First-principles data

Crystal  Space group  Method  Result
In3GeO6  #148  phonons alone in PBEsol, at 300 K  electron MFP at room temperature 17.0 nm
Ir2BaB2  #139  the Boltzmann equation for a metal (on r2SCAN's electron-phonon coupling, with PBEsol's spin-orbit correction)  electron MFP at room temperature 11.2 nm; phonon-limited electrical resistivity at room temperature 28.66 μΩ cm; r2SCAN square-wire resistivity ρ (w = 8 nm, T = 300 K, any SOC correction included) 44.5 μΩ cm; r2SCAN Drude scattering time τ of electrons at room temperature, including any SOC correction 17.8 fs; ρ_max/ρ_min over directions (r2SCAN, SOC-corrected where applicable) 1.79; lowest principal value of ρe-ph at room temperature from r2SCAN with any correction for spin-orbit interaction 24.45 μΩ cm